DFT results

When In2Bi (#227) is calculated with PBE, the electronic DOS in a window of about ±0.2 eV centered on the Fermi energy is 0.625 states/eV per atom.
When TaWO4 (#65) is calculated with LDA, the electronic DOS in a window of about ±0.2 eV centered on the Fermi energy is 0.424 states/eV per atom.
We ran PBE on Ni3PdIn2 (#107) and found that its electronic DOS in a window of about ±0.2 eV centered on the Fermi energy is 0.518 states/eV per atom.
We ran PBEsol on CeZr (R-3m) (+0.5% biaxial strain in the (0001) plane) and found that its electronic DOS in a window of about ±0.2 eV centered on the Fermi energy is 2.422 states/eV per atom, its ⟨v_F⟩ is 2.686 10⁵ m/s, its strain energy is 0.301 meV per atom and its average in-plane stress (tensile positive) is 0.577 GPa.